Computed values

We ran rev-vdW-DF2 on F adsorbed on Al/Ru-terminated RuAl(110) (weakest-bound of 8 F_ads per cell (10.5 nm⁻²), lowest-energy site, the rest coadsorbed) (remark: metastable, as a structure with a displaced host atom lies over 1 eV lower) and found that its F z-coordinate relative to the top atoms of the clean slab (positive towards vacuum) is 1.46 Å, its d_min(F–Al) is 1.86 Å, its minimum separation between this F and the remaining F adatoms is 2.56 Å and its atoms-in-molecules (AIM) charge of fluorine is -0.86 e.
We ran rev-vdW-DF2 on Si-terminated IrSi(011) with subsurface interstitial F (lattice axes b < a < c, F coverage 5.1 nm⁻² (4 atoms per cell), most weakly bound adatom in its most stable site between 2.15 and 4.3 Å deep, other adatoms remaining on the surface) (remark: a whole plane shifted sideways, so it may depend on the slab's size) and found that its F z-coordinate relative to the top atoms of the clean slab (positive towards vacuum) is -4.41 Å, its d_min(F–Si) is 1.71 Å, its minimum separation between this F and the remaining F adatoms is 6.89 Å and its atoms-in-molecules (AIM) charge of fluorine is -0.85 e.
When the saddle point for F migration into the Co/Si-terminated (100) surface of CoSi (weakest-bound atom of a 5.1 atoms/nm² F adlayer (4 per supercell), between its preferred adsorption site and its preferred subsurface site in the top 2.15 Å, others still adsorbed) is calculated with rev-vdW-DF2 (remark: the saddle leads to a state with another adatom moved), the F z-coordinate relative to the top atoms of the clean slab (positive towards vacuum) is -1.04 Å, the d_min(F–Si) is 1.81 Å, the d_min(F–Co) is 1.93 Å, the minimum separation between this F and the remaining F adatoms is 3.93 Å and the atoms-in-molecules (AIM) charge of fluorine is -0.87 e.